DFT results

HSE06 gives a near-interface Ge dangling bond with three Ge back-bonds at GeO₂/Ge(001) (1.5 Å into the Ge from interface 2, total charge -1, reaction: Ge-H + H in a bond of the channel → bare Ge + H2) (remark: one path at one site in one model; the bonds that change differ from those named; may include a change elsewhere in the stack; the products have a lower arrangement; not checked against measurements) an energy of the final state relative to the neutral dangling bond alone, H2 in the gas and an electron at the conduction edge of Ge of -0.16 eV. r2SCAN gives near-interface trivalent germanium (two Ge back bonds, one O back bond), HfO₂ on Ge(001) (0.4 Å into the Ge from interface 2, the lower (001) face of Ge against HfO2, total charge -1, reaction: Ge-H + H in a bond of the channel → bare Ge + H2) (remark: one path at one site in one model; the bonds that change differ from those named; may include a change elsewhere in the stack; an end point may not be fully relaxed; the products have a lower arrangement; not checked against measurements) an energy of the final state relative to the neutral dangling bond alone, H2 in the gas and an electron at the conduction edge of Ge of 0.01 eV.